First-principles data

crystal	symmetry	system	functional	result	observed
delta-Ni2Al3	P-3m1	-	DFT (LDA)	formation enthalpy -0.65 eV per atom	formation enthalpy = -67.5 kcal/mol (298 K)
FeCo2Ni	P4/mmm	+3.6% biaxial strain in the (001) plane	SevenNet-0 (machine-learned potential)	energy difference ΔE with respect to the unstrained lattice 20.46 meV atom⁻¹; mean in-plane stress σ_∥ (positive = tensile) 6.451 GPa	-
AuGa3	Amm2, no. 38	-	MACE-MPA-0 (machine-learned potential)	V/N 18.8 A^3/atom	-
Ga4TeSeS2	P3m1, no. 156	-	PBE+D3(BJ)	lowest zone-centre optic mode frequency (negative when imaginary) 23.45 1/cm	-